First-principles data

We ran PBEsol on Ta substituting for Al at the Σ5 (210)[001] symmetric tilt grain boundary in L12 Al3Sc (0.89 solute atoms per nm²) (remark: not checked against measurements) and found that its minimum E<sub>seg</sub> with respect to an equivalent bulk Al<sub>3</sub>Sc site (negative if bound) is -0.68 eV.